First-principles data

HfO<sub>2</sub>(-111) (monoclinic, hydroxylated, 2.3 terminal OH + 2.3 bridging OH + 2.3 H<sub>2</sub>O per nm²), Cl atom (bonded to Hf; accepting 2 H bonds from O) of intact adsorbed HfCl4, θ = 0.76 nm⁻²; r²SCAN ΔSCF on r²SCAN+rVV10 geometries (remark: not checked against measurements; a bond of the surface opens); Cl 2p3/2 binding energy minus that of Cl bonded to Hf in gaseous HfCl<sub>4</sub> -2.53 eV; initial-state contribution to the Cl 2p3/2 core-level shift relative to Cl bonded to Hf in gas-phase HfCl<sub>4</sub> -1.31 eV; final-state term of ΔBE(Cl 2p3/2) vs. gas-phase HfCl<sub>4</sub> (reference Cl bonded to Hf) -1.22 eV